{"compound": "zinc-blende Si₀.₅Ge₀.₅", "system": "interstitial O atom next to a P substitutional on Ge, an ordered alloy, charge 0, spin 1/2, about Cs symmetry, nucleus: O with 1 P at 1.59 Å and 1 Si at 1.64 Å, part of the defect, 1.59 Å from the atom with the most spin", "method": "r2SCAN on HSE06 geometries", "remark": "this charge is never the stable one; probably depends on the cell's size; sensitive to the k-mesh", "¹⁷O NQCC [MHz]": -7.75, "spin density integrated over the atom's Voronoi cell [electrons]": 0.026}